Computed values

Compound; Symmetry; Functional; Remark; Magnetic moment per atom [μ_B/atom]
V2OCl6; C2/m; r2SCAN+U+rVV10; the magnetic order is undecided; 0.22